First-principles data

## Cd₂HgS₂Te (#44), neutral S on the Te site (STe), vs. pure elements, 30 atoms/cell
MS2 results
remark: doubtful: it includes the strain energy of another functional's geometry
formation energy: -0.16 eV

## TaPt₂Ni(100) (#59), 4.4-Å-thick slab
DFT (PBEsol) results
remark: doubtful: the cell's symmetry or starting geometry may have kept it from a lower structure
surface energy: 2.36 J/m²

## CrB-type NbB, O substitutional on B (OB), 1-in-14 replacement
r2SCAN meta-GGA results
lattice constant a: 3.263 Å
lattice constant b: 8.914 Å
lattice constant c: 3.166 Å
mean distance from the doped site to its 2 nearest neighbours: 2.082 Å
change in volume per atom: 0.819 %

## La₂AsTe(101̄0) (#166), 11.4-Å-thick slab
HSE12 results
calculated band gap: 0.00 eV

## La₃GaAl₄O₁₂ (#8)
r2SCAN meta-GGA results
remark: doubtful
hole mass (harmonic mean over directions): 1.411 m_e

## Mg₃Pd₄Al (#139), neutral vacant Pd site (VPd), vs. pure elements, 32 atoms/cell
MACE-MPA-0 (machine-learned potential) results
formation energy: 1.70 eV

## A15 Cr(001), 12.9-Å-thick slab
DFT (PBEsol) results
work function: 4.91 eV
lab value: Cr (bcc, Im-3m): work function = 4.6 eV

## BaAg₄Sb₂(100) (#136), 8.5-Å-thick slab
vdW-DF3-opt2 results
remark: doubtful: it includes the strain energy of another functional's geometry
surface energy: 0.68 J/m²